r²SCAN+U predicts that NiMnO4B (space group Pc, no. 7) has a largest local spin moment inside an integration sphere of 3.34 μB and an energy by which the best altermagnetic configuration is favored over the best non-altermagnetic one of -0.2 meV per magnetic atom.